DFT results

| formula | space group | case | method | remark | result |
|---|---|---|---|---|---|
| Co3Ni2Si5 | P4/mmm | - | PBEsol | - | density of states within about 0.2 eV of the Fermi level 0.663 states/eV per atom; shear modulus (Hill average) 41.40 GPa; Young's modulus (Hill average) 116.8 GPa; elastic constant C11 242.6 GPa; elastic constant C12 215.3 GPa; elastic constant C13 197.0 GPa |
| RhNiCuGa | - | (110)-oriented slab, thickness of about 8 Å, with substitution of the outermost Cu by Mn | r²SCAN | doubtful | density of states within about 0.2 eV of the Fermi level 0.512 states/eV per atom; spin polarisation near the Fermi level -25.99 % |
| MnPtGe | P-6m2 | (11-20)-oriented surface, d_slab = 6.4 Å | MS-B86bl | - | density of states within about 0.2 eV of the Fermi level 0.428 states/eV per atom; spin polarisation near the Fermi level 0.95 %; largest spin moment on one atom 4.012 μB |
| HfZr2C3 | I4/mmm | (001) surface, 13.9 Å film | MS-PBEl | - | density of states within about 0.2 eV of the Fermi level 0.125 states/eV per atom |
| CaPd2InGa | - | (100)-oriented slab, ~9 Å thick, indexed on the ordered crystal's axes, outermost Ga replaced by Sn | N12 | - | density of states within about 0.2 eV of the Fermi level 0.584 states/eV per atom |
| Ta7Mo | - | (100)-oriented slab, t_film ≈ 9 Å, surface ∥ parent {110}_cubic, outermost Mo → W | PBEsol | - | density of states within about 0.2 eV of the Fermi level 1.139 states/eV per atom |
| Mn2Au3Al | P4mm | (110)-oriented surface, d_slab = 4.8 Å | HSE06 | doubtful | density of states within about 0.2 eV of the Fermi level 0.317 states/eV per atom; spin polarisation near the Fermi level -9.24 % |
| TaNbW2 | Fm-3m | (110) surface, 4.5 Å film | HISS | - | density of states within about 0.2 eV of the Fermi level 0.924 states/eV per atom |
| layered LiMoO2 | R-3m | (10-10) surface, 5.6 Å film | HSE06 | - | density of states within about 0.2 eV of the Fermi level 0.170 states/eV per atom |
| L12 ScRh3 | - | (311)-oriented surface, d_slab = 3.5 Å | LDA | - | density of states within about 0.2 eV of the Fermi level 1.832 states/eV per atom |
| RuCo2Ni2 | C2/m | - | r²SCAN | - | density of states within about 0.2 eV of the Fermi level 1.066 states/eV per atom; spin polarisation near the Fermi level -44.09 %; largest spin moment on one atom 1.954 μB |
| IrPt | R-3m | - | MGGAC | - | density of states within about 0.2 eV of the Fermi level 1.188 states/eV per atom; mean Fermi velocity 4.599 10⁵ m/s |